According to HSE06 hybrid DFT, a pair made of a Ge-for-Si substitution and a C-for-Si substitution in beta-Si3N4 (No. 176) (ground-state configuration in each charge state) (remark: the supercell may bias an open shell's anisotropy; not checked against measurements) has a thermodynamic transition level ε(-1/-2) relative to the valence band maximum at a hydrostatic volumetric strain of +1.5% of 4.122 eV, a (-1/-2) charge transition level above the VBM at -2% biaxial strain in the (001) plane of 4.399 eV, an ε(-1/-2) − E_VBM for the lowest-energy orientation under [100] uniaxial stress at -1% strain of 4.219 eV and an ε(-1/-2) − E_VBM for the lowest-energy orientation under [100] uniaxial stress at +1% strain of 4.150 eV.